First-principles data

r2SCAN predicts that cleavage through a sheet of Bi on Cu sites in the (111) plane of Cu (Fm-3m) (6.03 Bi per nm² or 1 per 3 primitive cells of the plane, neutral cell, cut between atomic planes 2.06 Å apart, with Bi in the crystal before cleaving) (remark: the guests by themselves already part the crystal) has a net Bader charge of bismuth of 0.11 e, a shortest Bi-Cu interatomic distance of 2.805 Å and an elongation along the sheet normal of 1.50 Å. r2SCAN gives Bi_{Ti} in hexagonal AlTi₂C (P6₃/mmc) a net Bader charge of bismuth of -0.54 e, a local magnetic moment on Bi of 0 Bohr magnetons, an Ω_rel of 9.7 Å^3, a shortest Bi-Al interatomic distance of 2.80 Å, a shortest Bi-C interatomic distance of 2.81 Å and a shortest Bi-Ti interatomic distance of 3.18 Å.